formula	space group	system	theory	remark	result
PdGe	Pnma	slip on (001) with slip vector [010], 0.98 Å gap between the atomic planes sheared past each other, unit cell with b < a < c	RPBE on r2SCAN geometries	not checked against measurements	unstable stacking fault energy (relaxed only along the normal) 975 mJ/m²
GaSb	F-43m	slip by 1/2[1-10] on (111), in the glide set	HSE06 on r2SCAN geometries	not checked against measurements; the cell has little or no gap	unstable stacking fault energy (also relaxed sideways) 1137 mJ/m²
GaP	F-43m	slip by 1/2[1-10] on (111), in the glide set	DFT (r2SCAN)	not checked against measurements	unstable stacking fault energy (also relaxed sideways) 1437 mJ/m²; fraction of the slip at the energy's maximum (also relaxed sideways) 0.75
ZnS	F-43m	1/6[11-2](111) slip, slip between the narrowly spaced planes (glide set), biaxial in-plane strain of −2%	HSE06 on r2SCAN geometries	not checked against measurements	unstable stacking fault energy (relaxed only along the normal) 841 mJ/m²; fault energy after the whole slip (relaxed only along the normal) 1.4 mJ/m²
Ti2AlC	P6_3/mmc	1/3[2-1-10](01-10) slip, interlayer distance across the slip plane: 0.88 Å	LDA on r2SCAN geometries	not checked against measurements	unstable stacking fault energy (relaxed only along the normal) 2832 mJ/m²
Mg	P6_3/mmc	1/3[2-1-10](0001) slip	RPBE on r2SCAN geometries	not checked against measurements	unstable stacking fault energy (relaxed only along the normal) 258 mJ/m²
NiGe	Pnma	slip on (010) with slip vector [001], 1.72 Å gap between the atomic planes sheared past each other, unit cell with b < a < c	PBEsol on r2SCAN geometries	not checked against measurements	unstable stacking fault energy (relaxed only along the normal) 1729 mJ/m²
Be	P63/mmc	slip by 1/3[-12-10] on (10-11)	RPBE on r2SCAN geometries	not checked against measurements	unstable stacking fault energy (relaxed only along the normal) 1566 mJ/m²
Zr	P6_3/mmc	1/3[1-100](0001) slip, 3% compressive strain normal to the plane, including the work done against the constant normal stress	DFT (r2SCAN)	not checked against measurements	unstable stacking fault energy (relaxed only along the normal) 366 mJ/m²; fraction of the slip at the energy's maximum (relaxed only along the normal) 0.68; greatest restoring stress (relaxed only along the normal) 4.30 GPa; fault energy after the whole slip (relaxed only along the normal) 303 mJ/m²
Nb	Im-3m	slip by 1/2[1-11] on (110), under 3% tensile strain along the plane's normal, counting the work against that constant stress	DFT (r2SCAN)	not checked against measurements	unstable stacking fault energy (relaxed only along the normal) 585 mJ/m²; fraction of the slip at the energy's maximum (relaxed only along the normal) 0.5; greatest restoring stress (relaxed only along the normal) 6.83 GPa
C	Fd-3m	1/2[1-10](111) slip, shuffle set, 2% biaxial tensile strain in the slip plane	HSE06 on r2SCAN geometries	not checked against measurements	unstable stacking fault energy (also relaxed sideways) 9560 mJ/m²
TiSi2	Cmcm	slip on (010) with slip vector [001], slip between atomic layers separated by 1.58 Å, b > c > a	PBEsol on r2SCAN geometries	not checked against measurements	unstable stacking fault energy (relaxed only along the normal) 2501 mJ/m²
TaAl3	I4/mmm	slip by [1-10] on (112), between atomic planes 2.29 Å apart	LDA on r2SCAN geometries	not checked against measurements	unstable stacking fault energy (relaxed only along the normal) 1130 mJ/m²
SiC	P6_3mc	1/3[2-1-10](0001) slip, 4H stacking, shuffle-set slip, normal compression set by 3% strain and held constant, its mechanical work counted in the energy	LDA on r2SCAN geometries	not checked against measurements	unstable stacking fault energy (also relaxed sideways) 3793 mJ/m²
Al3Sc	Pm-3m	1/2[1-10](111) slip, interlayer gap 2.29 Å at the cut, pre-compressed by 3% along the slip-plane normal, stress held constant and its work counted	PBEsol on r2SCAN geometries	not checked against measurements	unstable stacking fault energy (also relaxed sideways) 809 mJ/m²
GaN	F-43m	slip by 1/2[1-10] on (111), in the glide set	HSE06 on r2SCAN geometries	not checked against measurements; the cell has little or no gap	unstable stacking fault energy (also relaxed sideways) 1853 mJ/m²
ZnSe	F-43m	1/2[1-10](111) slip, on the shuffle plane	PBEsol on r2SCAN geometries	not checked against measurements	unstable stacking fault energy (relaxed only along the normal) 807 mJ/m²
WSi2	I4/mmm	slip on (011) with slip vector [100], interlayer gap 0.96 Å at the cut, pre-compressed by 3% along the slip-plane normal, stress held constant and its work counted	DFT (r2SCAN)	not checked against measurements	unstable stacking fault energy (relaxed only along the normal) 2660 mJ/m²; fraction of the slip at the energy's maximum (relaxed only along the normal) 0.5; greatest restoring stress (relaxed only along the normal) 27.55 GPa
CoSi	P2_13	slip on (001) with slip vector [110], interlayer distance across the slip plane: 1.28 Å	RPBE on r2SCAN geometries	not checked against measurements	unstable stacking fault energy (relaxed only along the normal) 2458 mJ/m²
NiSi2	Fm-3m	slip on (001) with slip vector [100], interlayer gap 1.31 Å at the cut, equibiaxial tensile strain of 2% within the slip plane	LDA on r2SCAN geometries	not checked against measurements	unstable stacking fault energy (relaxed only along the normal) 1544 mJ/m²
BN	P6_3mc	1/3[-1-123](11-22) slip, interlayer distance across the slip plane: 0.82 Å	PBEsol on r2SCAN geometries	not checked against measurements	unstable stacking fault energy (relaxed only along the normal) 7082 mJ/m²
ZnO	P6_3mc	1/3[1-100](0001) slip, glide set, n = 2×10²⁰ cm⁻³	DFT (r2SCAN)	not checked against measurements	unstable stacking fault energy (relaxed only along the normal) 1011 mJ/m²; fraction of the slip at the energy's maximum (relaxed only along the normal) 0.5; greatest restoring stress (relaxed only along the normal) 17.69 GPa; fault energy after the whole slip (relaxed only along the normal) 66.8 mJ/m²
ZnTe	F-43m	slip by 1/6[11-2] on (111), in the glide set, under 3% compressive strain along the plane's normal, counting the work against that constant stress	DFT (r2SCAN)	not checked against measurements	unstable stacking fault energy (relaxed only along the normal) 712 mJ/m²; fraction of the slip at the energy's maximum (relaxed only along the normal) 0.5; greatest restoring stress (relaxed only along the normal) 9.61 GPa; fault energy after the whole slip (relaxed only along the normal) 35.4 mJ/m²
CdTe	F-43m	1/2[110](001) slip, interlayer distance across the slip plane: 1.64 Å	LDA on r2SCAN geometries	not checked against measurements	unstable stacking fault energy (relaxed only along the normal) 1022 mJ/m²
Mo	Im-3m	1/2[1-11](110) slip, εxx = εyy = +2%, with x and y in the plane	PBEsol on r2SCAN geometries	not checked against measurements	unstable stacking fault energy (relaxed only along the normal) 1510 mJ/m²
Ru	P6_3/mmc	1/3[-12-10](10-10) slip, 2% biaxial compressive strain in the plane	DFT (r2SCAN)	not checked against measurements	unstable stacking fault energy (relaxed only along the normal) 1059 mJ/m²; fraction of the slip at the energy's maximum (relaxed only along the normal) 0.38; greatest restoring stress (relaxed only along the normal) 17.26 GPa
NiAl	Pm-3m	slip by [001] on (110), under 2% tensile biaxial strain in the plane	RPBE on r2SCAN geometries	not checked against measurements	unstable stacking fault energy (also relaxed sideways) 636 mJ/m²
AlAs	F-43m	slip by 1/2[1-10] on (111), in the shuffle set, with 10×10²⁰ free holes per cm³	DFT (r2SCAN)	not checked against measurements	unstable stacking fault energy (relaxed only along the normal) 1174 mJ/m²; fraction of the slip at the energy's maximum (relaxed only along the normal) 0.5; greatest restoring stress (relaxed only along the normal) 9.91 GPa
TiC	Fm-3m	1/2[1-10](110) slip, 3% compressive strain normal to the plane, including the work done against the constant normal stress	DFT (r2SCAN)	not checked against measurements	unstable stacking fault energy (relaxed only along the normal) 3066 mJ/m²; fraction of the slip at the energy's maximum (relaxed only along the normal) 0.5; greatest restoring stress (relaxed only along the normal) 33.57 GPa
ZrB2	P6/mmm	slip by [0001] on (11-20), between atomic planes 1.58 Å apart	LDA on r2SCAN geometries	not checked against measurements	unstable stacking fault energy (relaxed only along the normal) 3734 mJ/m²
InSb	F-43m	slip by 1/6[11-2] on (111), in the glide set	HSE06 on r2SCAN geometries	not checked against measurements; the cell has little or no gap	unstable stacking fault energy (relaxed only along the normal) 929 mJ/m²; fault energy after the whole slip (relaxed only along the normal) 33.1 mJ/m²
MoP	P-6m2	slip by 1/3[2-1-10] on (01-10)	RPBE on r2SCAN geometries	not checked against measurements	unstable stacking fault energy (relaxed only along the normal) 1769 mJ/m²